Simulation summary

According to r2SCAN+rVV10, monoclinic C12H8Cl2N2O2Os (#7) has a number of 2p electrons per carbon atom in filled states of 2.5, a centre of gravity of the occupied C 2p states with respect to the top of the valence band of -5.44 eV, a number of 2p electrons per oxygen atom in filled states of 4.4, a centre of gravity of the occupied O 2p states with respect to the top of the valence band of -6.30 eV, a number of 3p electrons per chlorine atom in filled states of 5.5 and a centre of gravity of the occupied Cl 3p states with respect to the top of the valence band of -2.00 eV. According to r2SCAN+rVV10, monoclinic C17H14N4S (#4) has a number of 2p electrons per carbon atom in filled states of 2.7, a centre of gravity of the occupied C 2p states with respect to the top of the valence band of -5.26 eV, a number of 1s electrons per hydrogen atom in filled states of 0.7, a centre of gravity of the occupied H 1s states with respect to the top of the valence band of -6.46 eV, a number of 2p electrons per nitrogen atom in filled states of 3.5 and a centre of gravity of the occupied N 2p states with respect to the top of the valence band of -5.46 eV. According to DFT-r2SCAN, orthorhombic Rh3PtSi2 (#26) has a number of 4d electrons per rhodium atom in filled states of 8.4, a centroid of the occupied Rh 4d PDOS (E_F = 0) of -2.93 eV, a number of 5d electrons per platinum atom in filled states of 9.0, a centroid of the occupied Pt 5d PDOS (E_F = 0) of -3.85 eV, a number of 3p electrons per silicon atom in filled states of 2.6 and a centroid of the occupied Si 3p PDOS (E_F = 0) of -4.85 eV. According to r2SCAN+rVV10, CsCuHgSe2 (Cmme) has a number of 4p electrons per selenium atom in filled states of 5.0 and a centre of gravity of the occupied Se 4p states with respect to the top of the valence band of -2.37 eV. According to DFT-r2SCAN, rhombohedral Bi2HgPdO6 (#146) has a number of 6s electrons per bismuth atom in filled states of 1.8, a centre of gravity of the occupied Bi 6s states with respect to the top of the valence band of -8.76 eV, a number of 6p electrons per bismuth atom in filled states of 1.4, a centre of gravity of the occupied Bi 6p states with respect to the top of the valence band of -3.84 eV, a number of 5d electrons per mercury atom in filled states of 9.8 and a centre of gravity of the occupied Hg 5d states with respect to the top of the valence band of -5.89 eV. At the DFT-r2SCAN level, orthorhombic LaFeGe3 (#65) shows a number of 5d electrons per lanthanum atom in filled states of 2.2, a centroid of the occupied La 5d PDOS (E_F = 0) of -2.61 eV, a number of 4f electrons per lanthanum atom in filled states of 0.2, a centroid of the occupied La 4f PDOS (E_F = 0) of -1.73 eV, a number of 3d electrons per iron atom in filled states of 6.8 and a centroid of the occupied Fe 3d PDOS (E_F = 0) of -2.28 eV. According to DFT-r2SCAN, monoclinic Y2C2F (#15) has a number of 4d electrons per yttrium atom in filled states of 1.7, a centroid of the occupied Y 4d PDOS (E_F = 0) of -3.25 eV, a number of 2p electrons per carbon atom in filled states of 3.0, a centroid of the occupied C 2p PDOS (E_F = 0) of -4.10 eV, a number of 2p electrons per fluorine atom in filled states of 5.6 and a centroid of the occupied F 2p PDOS (E_F = 0) of -8.29 eV. According to DFT-r2SCAN, tetragonal LiPuIr (#129) has a number of 6d electrons per plutonium atom in filled states of 2.6, a centroid of the occupied Pu 6d PDOS (E_F = 0) of -2.68 eV, a number of 5f electrons per plutonium atom in filled states of 5.2, a centroid of the occupied Pu 5f PDOS (E_F = 0) of -1.34 eV, a number of 5d electrons per iridium atom in filled states of 8.0 and a centroid of the occupied Ir 5d PDOS (E_F = 0) of -2.71 eV. At the DFT-r2SCAN level, Sc2Fe2B2C (C2/m) shows a number of 2p electrons per carbon atom in filled states of 3.3 and a centroid of the occupied C 2p PDOS (E_F = 0) of -4.21 eV. At the r2SCAN+U level, NiFeCrO4 spinel (#91) shows a number of 3d electrons per nickel atom in filled states of 8.2, a centre of gravity of the occupied Ni 3d states with respect to the top of the valence band of -2.75 eV, a number of 3d electrons per iron atom in filled states of 5.7, a centre of gravity of the occupied Fe 3d states with respect to the top of the valence band of -5.70 eV, a number of 3d electrons per chromium atom in filled states of 4.1 and a centre of gravity of the occupied Cr 3d states with respect to the top of the valence band of -2.19 eV. According to DFT-r2SCAN, V12IrSi3 (Pmmm) has a number of 3d electrons per vanadium atom in filled states of 4.0, a centroid of the occupied V 3d PDOS (E_F = 0) of -1.68 eV, a number of 5d electrons per iridium atom in filled states of 7.8, a centroid of the occupied Ir 5d PDOS (E_F = 0) of -4.11 eV, a number of 3p electrons per silicon atom in filled states of 3.2 and a centroid of the occupied Si 3p PDOS (E_F = 0) of -3.65 eV. According to DFT-r2SCAN, rhombohedral CaScAu4Ga2 (#166) has a number of 4p electrons per gallium atom in filled states of 2.7 and a centroid of the occupied Ga 4p PDOS (E_F = 0) of -3.34 eV. According to DFT-r2SCAN, monoclinic Pd4PtBi2 (#12) has a number of 4d electrons per palladium atom in filled states of 9.4, a centroid of the occupied Pd 4d PDOS (E_F = 0) of -2.68 eV, a number of 5d electrons per platinum atom in filled states of 9.1, a centroid of the occupied Pt 5d PDOS (E_F = 0) of -3.10 eV, a number of 6s electrons per bismuth atom in filled states of 1.8 and a centroid of the occupied Bi 6s PDOS (E_F = 0) of -11.25 eV. At the DFT-r2SCAN level, monoclinic LiCmO2 (#14) shows an occupation number n_6d per Cm atom of 1.3, an occupied Cm 6d band center relative to the VBM of -3.08 eV, an occupation number n_5f per Cm atom of 7.1, an occupied Cm 5f band center relative to the VBM of -0.97 eV, a number of 2p electrons per oxygen atom in filled states of 5.0 and a centre of gravity of the occupied O 2p states with respect to the top of the valence band of -2.54 eV. At the DFT-r2SCAN level, monoclinic CdSO4·H2O (#14) shows a number of 4d electrons per cadmium atom in filled states of 10, a centre of gravity of the occupied Cd 4d states with respect to the top of the valence band of -5.96 eV, a number of 1s electrons per hydrogen atom in filled states of 0.4, a centre of gravity of the occupied H 1s states with respect to the top of the valence band of -7.15 eV, a number of 3p electrons per sulfur atom in filled states of 1.2 and a centre of gravity of the occupied S 3p states with respect to the top of the valence band of -5.97 eV. At the r2SCAN+U level, orthorhombic EuCrGeO5 (#55) shows a number of 5d electrons per europium atom in filled states of 1.1, a centre of gravity of the occupied Eu 5d states with respect to the top of the valence band of -3.82 eV, a number of 4f electrons per europium atom in filled states of 6.3, a centre of gravity of the occupied Eu 4f states with respect to the top of the valence band of -0.93 eV, a number of 3d electrons per chromium atom in filled states of 4.1 and a centre of gravity of the occupied Cr 3d states with respect to the top of the valence band of -2.45 eV.